Computed values

crystal; space group; system; functional; remark; result
C6Br6; P21/c; -; r2SCANh; -; theoretical Eg 3.5 eV
GaHfZr₂N₄; P2/m; -; DFT (PBEsol); -; θD^el 549.9 K
germanium tetrafluoride; C2/c; -; rev-vdW-DF2; -; theoretical Eg 5.3 eV
Fe₃Co₄Pd₃; P3m1; -; EAM (force field); without LO-TO splitting; ω_max(Γ) 285 cm^-1
VS₂H; R3m; -; HSE06+D3; -; "theoretical lowest direct band-gap energy E_dir 2.974 eV; hole eff. mass (directional harmonic avg.) 1.394 m₀"
KNaMnCl6; C2; spins parallel; PBEsol+U; -; largest on-site spin moment 3.387 μB
Ca5PdAu4; P4/mmm; -; DFT-LDA; -; formation energy -0.8 eV atom⁻¹
ordered TiTaTe₀.₂₅Se₀.₇₅; I4mm; -; BEEF-vdW; -; cell volume per atom 20 Å³/atom
C₁₄H₁₄Cl₂N₂O₄Pt; C2/c; at a pressure of 1.5 GPa; HSE06+D3; -; theoretical lowest direct band-gap energy E_dir 3.395 eV
Ba₂IrAl; R3m; -; HSE06 hybrid DFT; -; θD^el 96.10 K
ordered CuZn₀.₅Cd₀.₅GaS₃; P1; -; DD-RSH-CAM; -; theoretical Eg 2.2 eV
Ag₂PbSiO₄; I4̄; at a pressure of 16 GPa; HSE06 hybrid DFT; -; "cell parameter a 5.952 Å; unit-cell edge length c 5.761 Å; D_calc 8.380 g cm⁻³; ⟨dNN⟩ 1.885 Å; smallest first-neighbour distance of lead 2.364 Å; maximum first-shell Pb–neighbour separation r_max 2.364 Å"
Fe₁₃Ga₃; Amm2; -; r2SCAN meta-GGA; -; cell volume per atom 12 Å³/atom
sulphur trioxide; P2₁/c; +3% biaxial strain parallel to (001); HSE06+D3(BJ); -; "theoretical lowest direct band-gap energy E_dir 7.467 eV; optical transition energy (median) 13.09 eV"
Mn₅FePt₂Ni₈; P1̄; -3% biaxial strain parallel to (001); MS0; -; total magnetic moment per atom 1.6 μ_B/atom
Ba2CoNiSb2; P-6m2; -; GAM; -; "electronic density of states near the Fermi level (within about 0.2 eV) 1.170 states/eV per atom; spin polarisation near the Fermi level -70.20 %; largest on-site spin moment 1.723 μB"
La₄Al₃; R3̄; -; PET-OMAD-S (machine-learned potential); -; compression modulus 49 GPa
BaCa2Cu2Ga2; R-3m; -; PET-OMat-S (machine-learned potential); -; "elastic stiffness constant C44 15.99 GPa; Voigt-Reuss-Hill Poisson ratio ν_VRH 0.298; longitudinal wave speed cL in a polycrystal 3.496 km s⁻¹; polycrystalline transverse sound velocity 1.876 km s⁻¹; θD^el 208.9 K"
Hf₈NiCo₃; P4/mmm; -; r2SCAN meta-GGA; doubtful: two programs disagree under PBEsol; total magnetic moment per atom 0.3 μ_B/atom
HfVSeTe₃; Pm; -; DFT (PBEsol); doubtful: it includes the strain energy of another functional's geometry; formation energy -0.6 eV atom⁻¹
Fe₅Tl; P4/mmm; -; HSE06 hybrid DFT; -; "electronic density of states near the Fermi level (within about 0.2 eV) 0.352 states/eV per atom; spin polarisation near the Fermi level -37.37 %; largest on-site spin moment 2.955 μB"
SnSe; -; sheet, +1.5% biaxial strain in its plane; DFT (PBEsol); -; "⟨dNN⟩ 2.683 Å; vertical height h between the lowest and highest atoms 2.695 Å; smallest first-neighbour distance of selenium 2.683 Å; maximum first-shell Se–neighbour separation r_max 3.169 Å"
lithium aluminum oxide; P6₃/mmc; at a pressure of 8 GPa; r2SCAN meta-GGA; -; hole eff. mass (directional harmonic avg.) 1.239 m₀
KSbBr4; C2/m; -; HSE06+D3(BJ); -; theoretical Eg 2.3 eV